{"formula": "three-coordinate N bonded to three C atoms in place of a dangling-bond Si near the boundary between SiO2 and the ±(0001) faces of 4H-SiC", "case": "0.8 Å from the SiO2/4H-SiC(0001) Si-face interface (interface 1), on the 4H-SiC side", "xc": "r2SCAN", "remark": "one site in one model; one charge is only metastable; the same calculation in HSE06 missed its lab check", "+2/+1 CTL referenced to the 4H-SiC VBM [eV]": -0.35, "0/-1 CTL referenced to the 4H-SiC VBM [eV]": 2.64, "-1/-2 CTL referenced to the 4H-SiC VBM [eV]": 2.95}